{"compound": "clean TiN(100) surface", "system": "reaction MoO2Cl2 → MoO2Cl* + Cl* at a full inhibitor layer of 3-hexyne (bound by hexyne → C6H9* + ½ H2; 2.8 per nm²), less one molecule per cell,, 10 Pa gas pressure, 1.78 nm² cell", "method": "transition-state theory on optB88-vdW//r2SCAN+rVV10", "remark": "not checked against measurements; with estimated vibrations", "lg(k_rev/s⁻¹), T = 400 °C": 12.2}
{"compound": "bare (110) face of tungsten", "system": "reaction Ta(NMe2)5 → Ta(NMe2)4* + NMe2* (Ta(NMe2)5 = pentakis(dimethylamido)tantalum) at a full inhibitor layer of bis(dimethylamino)dimethylsilane (bound by SiMe2(NMe2)2 → SiC4H12N* + C2H6N*; 1.3 per nm²), 10 Pa gas pressure, 1.48 nm² cell", "method": "transition-state theory on r2SCAN+rVV10", "remark": "not checked against measurements; a product has no bond to the surface, and might desorb; the inhibitors move aside, over an unknown barrier; with estimated vibrations", "lg(k_rev/s⁻¹), T = 250 °C": -5.8}
{"compound": "a-HfO2 slab with 6.7 surface OH per nm²", "system": "reaction O-H* + Hf(NMe2)4 → O-Hf(NMe2)3* + HNMe2 (Hf(NMe2)4 = tetrakis(dimethylamido)hafnium) at a full inhibitor layer of methanesulfonic acid (bound by MeSO3H + OH* → CH3SO3* + H2O; 4.2 per nm²), 10 Pa gas pressure, 1.19 nm² cell", "method": "transition-state theory on r2SCAN+rVV10", "remark": "not checked against measurements; a surface atom is drawn up, over an unknown barrier; from a constrained structure, not a true saddle; one patch of a glass that a learned potential made; other bonds change too; the top may be a constrained point on the way into the layer; with estimated vibrations", "lg(k_rev/s⁻¹), T = 250 °C": -2.7}
{"compound": "bare (0001) face of ruthenium", "system": "reaction Ru(EtCp)(dmpd) → C14H19Ru* + H* (by C-H scission; Ru(EtCp)(dmpd) = (2,4-dimethylpentadienyl)(ethylcyclopentadienyl)ruthenium) at a full inhibitor layer of trimethoxy(propyl)silane (bound by Si(nPr)(OMe)3 → SiC6H15O3* + ½ H2; 1.9 per nm²), 10 Pa gas pressure, 1.57 nm² cell", "method": "transition-state theory on r2SCAN+rVV10", "remark": "not checked against measurements; a product has no bond to the surface, and might desorb; an unconfirmed saddle; with estimated vibrations", "lg(k_rev/s⁻¹), T = 250 °C": 7.4}
{"compound": "bare Mo(110)", "system": "reaction Si(OH)(OtBu)3 → C12H27O4Si* + H* (by O-H scission; Si(OH)(OtBu)3 = tris(tert-butoxy)(hydroxy)silane), 1.12 nm² cell, gas at 10 Pa", "method": "transition-state theory on r2SCAN+rVV10", "remark": "this method missed its lab check on sticking probabilities; crowded by its periodic images; with estimated vibrations", "lg(k_rev/s⁻¹), T = 250 °C": -6.5, "log10 of the fraction of impinging molecules that react at 250 °C": 0.0}
{"compound": "amorphous Si3N4 surface with 4.3 NH2 nm⁻² and 4.3 NH nm⁻²", "system": "reaction N-H* + TaCl5 → N-TaCl4* + HCl, 10 Pa gas pressure, 1.16 nm² cell", "method": "transition-state theory on HSE06-D3(BJ)//r2SCAN+rVV10", "remark": "r2SCAN+rVV10 missed its lab check on sticking probabilities; its edge-sharing tetrahedra may be unusually reactive; one patch of a glass that a learned potential made; the adsorbed by-product has given its proton to another atom; the slab has a lower form", "lg(k_rev/s⁻¹), T = 250 °C": 7.5}
{"compound": "a-Al2O3 slab with 7.2 surface OH per nm²", "system": "reaction O-H* + WCl5 → O-WCl4* + HCl at a full inhibitor layer of acetylacetone (enol) (bound by Hacac + OH* → C5H7O2* + H2O; 3.6 per nm²), less one molecule per cell,, 10 Pa gas pressure, 1.11 nm² cell", "method": "transition-state theory on HSE06-D3(BJ)//r2SCAN+rVV10", "remark": "not checked against measurements; a product has no bond to the surface, and might desorb; a surface atom is drawn up, over an unknown barrier; from a constrained structure, not a true saddle; one patch of a glass that a learned potential made; the slab has a lower form; the top may be a constrained point on the way into the layer; with estimated vibrations", "lg(k_rev/s⁻¹), T = 400 °C": 2.0}
{"compound": "a-SiO2 slab with 4.1 surface OH per nm²", "system": "reaction O-H* + MoOCl4 → O-MoOCl3* + HCl at a full inhibitor layer of bis(dimethylamino)dimethylsilane (bound by SiMe2(NMe2)2 + H* → SiC4H12N* + C2H7N; 2.1 per nm²), 10 Pa gas pressure, 1.45 nm² cell", "method": "transition-state theory on optB88-vdW//r2SCAN+rVV10", "remark": "not checked against measurements; one patch of a glass that a learned potential made; the slab has a lower form; with estimated vibrations", "lg(k_rev/s⁻¹), T = 400 °C": 10.7, "log10 of the fraction of impinging molecules that react at 400 °C": -7.3}
{"compound": "bare (111) face of copper", "system": "reaction Ta(NMe2)5 → C10H29N5Ta* + H* (by C-H scission; Ta(NMe2)5 = pentakis(dimethylamido)tantalum) at a full inhibitor layer of acetylacetone (enol) (bound by Hacac → C5H7O2* + ½ H2; 2.7 per nm²), 10 Pa gas pressure, 1.48 nm² cell", "method": "transition-state theory on r2SCAN+rVV10", "remark": "not checked against measurements; a product has no bond to the surface, and might desorb; an unconfirmed saddle; the inhibitors move aside, over an unknown barrier; with estimated vibrations", "lg(k_rev/s⁻¹), T = 250 °C": 6.4}